Simulation summary

compound  space group  case  theory  remark  result  experiment
rock-salt OZn  -  -  HSE06 hybrid DFT  -  theoretical direct gap Eg,dir 3.484 eV  OZn (P63mc): band gap = 3.4 eV (298 K)
orthorhombic InN3Sc2  Immm, No. 71  -  r2SCAN meta-GGA  -  average volume per atom 11.9 Å^3/atom  -
tetragonal Hf2Pd  I4/mmm, No. 139  (110) slab, t_film = 9.2 Å  DFT (PBE)  -  electron work function 3.90 eV  -
Ga6TeS2Se3  -  sheet  PET-MAD-S 1.6 (machine-learned potential)  doubtful: the cell and its end members may not have kept one structure  enthalpy of mixing from the two-dimensional end members Ga2TeSe and Ga2SSe of the same structure type -8.016 meV/atom  -
CoFe  -  (110)-oriented slab, ~8 Å thick, outermost Fe replaced by Ti  DFT-LDA  -  density of electronic states g(E) within roughly 0.2 eV on either side of the Fermi level 0.865 states/eV per atom; spin polarization near the Fermi level -23.65 %; largest local magnetic moment (spin contribution) 2.576 Bohr magnetons  -
tetragonal Pd2Si4TiW  P4/mmm, No. 123  -  rev-vdW-DF2  -  density of electronic states g(E) within roughly 0.4 eV on either side of the Fermi level 0.494 states/eV per atom  -
monoclinic Ga2In2SSe3  Cm, No. 8  freestanding sheet, 1 ML  PBE+rVV10L  doubtful  VBM depth below vacuum 6.16 eV  -
α-cristobalite O2Si  P4_12_12, No. 92  (001) slab, t_film = 8.9 Å  r2SCAN meta-GGA  -  EA 4.04 eV  O2Si (amorphous): electron affinity = 0.9 eV (300 K, approximate)
orthorhombic Si4TiV  F222, No. 22  (110) slab, t_film = 6.0 Å  DFT (PBEsol)  -  average nearest-neighbor distance ⟨dNN⟩ 2.442 Å; slab thickness d between the centres of the outermost atoms 5.132 Å; minimum interatomic distance 2.399 Å  -
trigonal ordered In0.5Al0.5N  P3m1, No. 156  V_N (q = 0) center (site 1 of 8), 48-atom supercell, elemental reference states  MACE-MPA-0 (machine-learned potential)  -  defect formation enthalpy ΔHf 4.54 eV  -
trigonal CdS2Se2Zn3  P3m1, No. 156  (11-20) slab, t_film = 10.0 Å  revPBE  -  EA 3.86 eV  -
monoclinic Ge3SSeTe  Cm, No. 8  (010) slab, t_film = 10.0 Å  rev-vdW-DF2  -  EA 4.43 eV  -